| formula | system | method | remark | result |
|---|---|---|---|---|
| amorphous In-Ga-Zn oxide (In:Ga:Zn = 1:3:6) | O atom (bonded to 1 In and 3 Zn; 2.56 Å from the defect) at an O vacancy (charge +2; the missing O was bonded to 1 Ga and 3 Zn; nearest metals Zn at 2.3 Å, Zn at 2.5 Å, Zn at 2.6 Å, Ga at 2.8 Å and Zn at 3.2 Å) | HSE06 on r2SCAN geometries | such values missed their lab check; a learned potential made the glass; includes a lasting rearrangement of the glass | quadrupole coupling C_Q of ¹⁷O -1.69 MHz |
| amorphous In-Ga-Zn-O (In:Ga:Zn = 5:1:3) | O atom (bonded to 3 In; 3.26 Å from the defect) at interstitial H (charge -1; as H on metal; nearest metals In at 1.8 Å, In at 1.9 Å, Zn at 2.7 Å, Zn at 3.4 Å and In at 3.4 Å) | r²SCAN | such values missed their lab check; a learned potential made the glass; usually not the lowest form at this charge; includes a lasting rearrangement of the glass | quadrupole coupling C_Q of ¹⁷O 5.04 MHz; field-gradient asymmetry η 0.27 |
| amorphous oxide of Ga and Zn in the atomic ratio 1:5 | O atom (bonded to 4 Zn; 3.55 Å from the defect) at interstitial H (charge -1; as H on metal; nearest metals Zn at 1.7 Å, Zn at 2.0 Å, Zn at 2.4 Å, Zn at 2.5 Å and Zn at 2.9 Å) | HSE06 on r2SCAN geometries | such values missed their lab check; a learned potential made the glass; usually not the lowest form at this charge | quadrupole coupling C_Q of ¹⁷O -1.89 MHz |
| amorphous oxide of Ga and Zn in the atomic ratio 2:1 | O atom (of a hydroxyl; neighbours Ga at 1.88 Å (which has 4 O), Ga at 1.89 Å (4 O); H at 0.998 Å; 1.0 Å from the defect) at an O vacancy holding two H (charge +2; as one H on metal and a hydroxyl; the missing O was bonded to 2 Ga and 2 Zn; nearest metals Ga at 1.9 Å, Zn at 1.9 Å, Ga at 2.4 Å, Zn at 2.5 Å and Zn at 3.3 Å) | LAK on r2SCAN geometries | such values missed their lab check; a learned potential made the glass | quadrupole coupling C_Q of ¹⁷O 5.99 MHz; field-gradient asymmetry η 0.86 |
| amorphous In-Zn oxide (In:Zn = 1:2) | O atom (bonded to 2 In and 2 Zn at 1.92 to 2.21 Å), defect-free, quenched sample 7 | r²SCAN | such values missed their lab check; a learned potential made the glass | quadrupole coupling C_Q of ¹⁷O -1.31 MHz; field-gradient asymmetry η 0.54 |
| am-Ga2O3 | O atom (bonded to 3 Ga at 1.81 to 2.15 Å), quenched, defect-free, sample ID 6 | r²SCAN | such values missed their lab check; a learned potential made the glass | quadrupole coupling C_Q of ¹⁷O 3.57 MHz; field-gradient asymmetry η 0.76 |
| amorphous In-Ga oxide (In:Ga = 1:2) | O atom (bonded to 2 In and 1 Ga; 3.73 Å from the defect) at an O vacancy holding one H (charge -1; as H on metal; the missing O was bonded to 3 In and 1 Ga; nearest metals Ga at 1.8 Å, In at 2.2 Å, In at 2.4 Å, In at 2.7 Å and Ga at 2.8 Å) | LAK on r2SCAN geometries | such values missed their lab check; a learned potential made the glass; metals trap two of the electrons, and in HSE06 such forms are almost never as stable as charge +1; includes a lasting rearrangement of the glass | quadrupole coupling C_Q of ¹⁷O 5.99 MHz |
| am-In2O3 | O atom (bonded to 3 In at 2.11 Å), quenched, defect-free, sample ID 6 | HSE06 on r2SCAN geometries | such values missed their lab check; a learned potential made the glass | quadrupole coupling C_Q of ¹⁷O 6.29 MHz |